Computed values

Formula; Symmetry; Functional; Result
Zr6ON; R32; r2SCAN meta-GGA; mean imaginary dielectric constant ε₂ due to interband transitions at wavelengths of 800 to 2500 nm 35
Rb4SnO4; P-1; r²SCAN shifted to the HSE06 gap; "n (λ = 589 nm, E at 35° to c) 1.70; index of refraction at 14° to the b-axis for a wavelength of 589 nm 1.71; principal refractive index at 589 nm (39° from a) 1.73"
Tl2MnGaSe4; I-4; r²SCAN+rVV10; Mn-projected spin moment magnitude from a calculation with spin-orbit coupling 3.72 Bohr magnetons
Co3FeN4; I-42m; r2SCAN meta-GGA; "Bader partial charge averaged over Co sites 1.08 e; Bader partial charge averaged over Fe sites 1.26 e; Bader partial charge averaged over N sites -1.13 e"
Ag4Au3Sn2; C2/m; r2SCAN meta-GGA; density of states at the Fermi energy including spin-orbit interaction 0.29 per eV per atom
BiRhTiO6; P312; r2SCAN meta-GGA; "reflectance dip wavelength 720 nm; reflectance R(λ_dip) 5 %"
yttrium monochloride; R-3m; r²SCAN+rVV10; "mean atoms-in-molecules (AIM) basin volume for Y 23.3 Å3; mean atoms-in-molecules (AIM) basin volume for Cl 29.9 Å3"
SrCu4Al2; I4/mcm; r2SCAN meta-GGA; "nearest-neighbour Cu–Cu distance 2.45 angstrom; shortest Cu–Al bond length 2.55 angstrom; shortest Sr–Cu bond length 3.07 angstrom"
Y2AgIn3; P3m1; r2SCAN meta-GGA; "mean atoms-in-molecules (AIM) basin volume for Y 17.9 Å3; mean atoms-in-molecules (AIM) basin volume for Ag 26.0 Å3; mean atoms-in-molecules (AIM) basin volume for In 29.1 Å3"
Sr2Ag4Al3; Fmmm; r2SCAN meta-GGA; "Vzz(Sr) 1.84 ×10²¹ V/m²; EFG asymmetry (Sr) 0.49; abs(CQ) for Sr 13.6 MHz; highest zero-field quadrupole resonance frequency of the Sr nuclei 2.22 MHz; Vzz(Ag) -5.54 ×10²¹ V/m²; EFG asymmetry (Ag) 0.86"
La2CuAl3; P63/mmc; r2SCAN meta-GGA; "ωp 3.18 eV; RMS Fermi velocity 4.11 ×10⁵ m/s; figure of merit ρ0λ 21.7 ×10⁻¹⁶ Ω m²; lowest plasma frequency ωp 2.84 eV; maximum plasma frequency 3.76 eV; product of resistivity and electron mean free path along the most favourable axis 15.6 ×10⁻¹⁶ Ω m²"
iron phosphate; Cmcm; r²SCAN+U; "mean atoms-in-molecules (AIM) basin volume for Fe 7.7 Å3; mean atoms-in-molecules (AIM) basin volume for P 2.8 Å3; mean atoms-in-molecules (AIM) basin volume for O 13.6 Å3"
K2Os(NO)(NO2)2Cl3; P21/m; r2SCAN meta-GGA; effective mass of electrons 6.90 m0
CaPt3Si2; C2/m; r2SCAN meta-GGA; E_f -0.95 eV atom⁻¹
La2MnSb4; P-4m2; r²SCAN+rVV10; "Vzz(La) 3.39 ×10²¹ V/m²; EFG asymmetry (La) 0.86; abs(CQ) for La 16.9 MHz; highest zero-field quadrupole resonance frequency of the La nuclei 3.33 MHz; Vzz(Mn) 1.58 ×10²¹ V/m²; EFG asymmetry (Mn) 0.00"
Cs2NaSnSb2; Ibam; r²SCAN+rVV10; "reflectance dip wavelength 620 nm; reflectance R(λ_dip) 28 %"
CaYRhGe2; C2/m; r2SCAN meta-GGA; "interband part of Im ε(ω) at a photon energy of 3 eV 11; interband part of Im ε(ω) at a photon energy of 5 eV 8.2"
PbScPuO6; P-31c; r²SCAN+U; magnetic moment 0.00 μB per atom
K2GaNpCl6; R3; r²SCAN+rVV10; m(Np) 3.68 Bohr magnetons
Mn3Ni12Si; P4/mmm; r2SCAN meta-GGA; "mean atoms-in-molecules (AIM) basin volume for Mn 10.0 Å3; mean atoms-in-molecules (AIM) basin volume for Ni 11.2 Å3; mean atoms-in-molecules (AIM) basin volume for Si 10.9 Å3"
Pt5SiAs; P4/mmm; r2SCAN meta-GGA; "real part of the dielectric function at 633 nm 1.1; absorptive part ε2 of the complex permittivity for 633 nm light 36"
Fr2TcCl6; Fm-3m; r²SCAN+rVV10; "Bader partial charge averaged over Fr sites 0.89 e; Bader partial charge averaged over Tc sites 1.72 e; Bader partial charge averaged over Cl sites -0.58 e"
Y2RhPtIn4; Amm2; r2SCAN meta-GGA; "optical absorption per unit volume of a small spherical particle in water between 400 and 700 nm 16 μm²/μm³; optical absorption per unit volume of a small spherical particle in water between 700 and 1350 nm 6.0 μm²/μm³"
LaYFe10; Pmmm; r2SCAN meta-GGA; "number of electrons in occupied 5d states per La atom 2.6; EF-referenced center of mass of the occupied La 5d partial DOS -2.34 eV; number of electrons in occupied 4f states per La atom 0.2; EF-referenced center of mass of the occupied La 4f partial DOS -1.59 eV; number of electrons in occupied 4d states per Y atom 2.3; EF-referenced center of mass of the occupied Y 4d partial DOS -2.25 eV"
PtAuGa; Imm2; r2SCAN meta-GGA; calculated band-gap energy 0.00 eV
Mg2Co5GaSi2; P4/mbm; r2SCAN meta-GGA; "largest local spin moment inside an integration sphere 0.82 Bohr magnetons; splitting between spin-up and spin-down bands averaged over the top 1 eV of filled states 0.017 eV; average spin splitting in the lowest 1 eV of unoccupied states 0.043 eV; highest degree of spin polarisation of an electric current 5 %; stabilization energy of the best altermagnetic state over the best competing magnetic state 1.6 meV per magnetic atom"
BaAu2Si2; P4/nmm; r2SCAN meta-GGA; "Ba 5d PDOS at EF (states/eV/Ba atom) 0.48; Au 5d PDOS at EF (states/eV/Au atom) 0.15; Si 3p PDOS at EF (states/eV/Si atom) 0.55"
NaPrCu2F8; I422; r2SCAN meta-GGA; E_f -2.89 eV atom⁻¹
ScMgPtGa; F-43m; r2SCAN meta-GGA; "reflectance dip wavelength 450 nm; reflectance R(λ_dip) 35 %"
NaCu2ZrCl8; P-1; r²SCAN+rVV10; atomic volume 23.8 Å³ per atom
Cs3GaS3; C2/m; r²SCAN+rVV10; effective mass of electrons 0.37 m0
Sc6Au5In; Immm; r2SCAN meta-GGA; atomic volume 19.8 Å³ per atom